NH2 adsorbed on the Mo(321) surface with 1.8 preadsorbed acetylacetonate ligands per nm², 1.67 nm² cell, acac: acetylacetonate | rev-vdW-DF2 (remark: the layer has a lower arrangement that the search missed) | net Bader charge on the adsorbate: -0.53 e | work function change on adsorption: -0.11 eV | highest harmonic wavenumber of the adsorbate: 3421 cm-1
COOH adsorbed on the Ru(10-15) surface with 1.8 preadsorbed acetylacetonate ligands per nm², 1.69 nm² cell, acac: acetylacetonate | rev-vdW-DF2 | net Bader charge on the adsorbate: -0.39 e | work function change on adsorption: 0.46 eV | highest harmonic wavenumber of the adsorbate: 3519 cm-1
MoOCl2 adsorbed on Si-terminated Mo3Si(110) precovered with 17.7 Si per nm², 1.35 nm² cell | rev-vdW-DF2 (remark: the search may have missed a lower arrangement of the layer) | net Bader charge on the adsorbate: -1.46 e | work function change on adsorption: 0.44 eV | highest harmonic wavenumber of the adsorbate: 671 cm-1